{"formula": "Si(110) surface with each topmost Si atom bonded to one H atom", "case": "etch step (*Si)(*SiH)SiCl2 + HCl(g) → (*SiH)SiCl3 + *SiH (HCl breaking the Si-Si back bond; once the site has reacted with 1 HCl), simulation cell of 1.25 nm²", "xc": "rev-vdW-DF2//r2SCAN+rVV10", "remark": "r2SCAN+rVV10 missed its lab check on barriers", "activation energy from the adsorbed state [eV]": 1.49, "ETS (relative to separated reactants) [eV]": 1.24, "Ea,rev [eV]": 3.10}
{"formula": "amorphous SiO2 with 4.1 OH per nm²", "case": "reaction O-H* + ZrCl4 → O-ZrCl3* + HCl, 1.45 nm² cell", "xc": "optB88-vdW//r2SCAN+rVV10", "remark": "r2SCAN+rVV10 missed its lab check on barriers; one patch of a glass that a learned potential made; the slab has a lower form", "activation barrier from the adsorbed state [eV]": 0.60, "apparent activation energy relative to the separated reactants [eV]": -0.68}
{"formula": "otherwise Cl-passivated Si(001)-2×1 surface with rebonded SB steps", "case": "reaction Cl* + H* → HCl(g) (recombinative desorption) at two neighbouring rebonded atoms at a step's foot (Ge-Cl and Ge-H), A = 4.73 nm² per surface cell", "xc": "HSE06-D3(BJ)//r2SCAN+rVV10", "remark": "r2SCAN+rVV10 missed its lab check on barriers; a state with two lone dangling bonds may have a lower, spin-polarized form; the saddle may be that of another motion", "E_act [eV]": 1.88, "Ea,rev (from adsorbed products) [eV]": 0.05, "overall reaction barrier, maximum energy rise from any state to a subsequent state, including product desorption [eV]": 2.32}
{"formula": "β-Si3N4(0001) terminated with 6.0 NH2 and 6.0 NH groups per nm²", "case": "reaction N-H* + SiH2Cl2 → N-SiHCl2* + H2 (first ligand exchange), in-plane supercell area of 1.50 nm²", "xc": "HSE06-D3(BJ)//r2SCAN+rVV10", "remark": "r2SCAN+rVV10 missed its lab check on barriers; other bonds change too", "activation energy from the adsorbed state [eV]": 1.18, "energy of the transition state with respect to the infinitely separated reactants [eV]": 0.52, "activation barrier for the reverse reaction, starting from the adsorbed products [eV]": 1.69, "effective barrier with desorption included (largest climb from any state to a later one along the reaction path) [eV]": 1.18}
{"formula": "amorphous Al2O3 with 7.2 OH per nm²", "case": "reaction C6H15OSi* + H* → C6H16OSi at a full inhibitor layer of butyl(dimethylamino)dimethylsilane (bound by SiMe2(nBu)(NMe2) + H* → SiC6H15* + C2H7N; 2.7 per nm²), 1.11 nm² cell", "xc": "optB88-vdW//r2SCAN+rVV10", "remark": "r2SCAN+rVV10 missed its lab check on layers' densities and losses; one patch of a glass that a learned potential made; the slab has a lower form", "ΔE‡ [eV]": 0.36, "E_rxn, adsorbed final state [eV]": 0.20, "reaction energy ΔE, products fully separated [eV]": 1.64, "energy of desorption of the volatile product [eV]": 1.44}
{"formula": "clean W(110) surface", "case": "reaction MoCl5 → MoCl5* (between the inhibitors) at a full inhibitor layer of hexanethiol (bound by HexSH → C6H13S* + ½ H2; 6.1 per nm²), less one molecule per cell,, A = 1.48 nm² per cell", "xc": "optB88-vdW//r2SCAN+rVV10", "remark": "not checked against measurements; the adsorbed precursor is ionized, so this holds only at about one per cell; the inhibitors move aside, over an unknown barrier; the reference layer relaxed to a lower form; the top may be a constrained point on the way into the layer", "activation barrier from the adsorbed state [eV]": 1.36}
{"formula": "hydroxylated m-HfO2(-111) with 2.3 terminal and 2.3 bridging OH groups per nm²", "case": "reaction O-H* + Hf(MeCp)2Me(OMe) → O-Hf(MeCp)2(OMe)* + CH4 (first ligand exchange), A = 1.31 nm² per surface cell", "xc": "r2SCAN+rVV10", "remark": "this method missed its lab check on barriers; a higher saddle may lie on the way; other bonds change too", "activation energy from the adsorbed state [eV]": 0.70, "TS energy vs. separated reactants [eV]": -0.89, "Ea,rev (from adsorbed products) [eV]": 2.20, "overall reaction barrier, maximum energy rise from any state to a subsequent state, including product desorption [eV]": 0.70}
{"formula": "biaxially strained H-covered Ge(001)-(2×1), ε = −3.0%", "case": "reaction H* + H* → H2(g) (recombinative desorption) at neighbouring atoms of two dimers in one row (Ge-H and Ge-H), A = 2.41 nm² per surface cell", "xc": "RPBE//r2SCAN+rVV10", "remark": "r2SCAN+rVV10 missed its lab check on barriers", "E_act [eV]": 1.31, "Ea,rev (from adsorbed products) [eV]": -0.01, "overall reaction barrier, maximum energy rise from any state to a subsequent state, including product desorption [eV]": 1.32}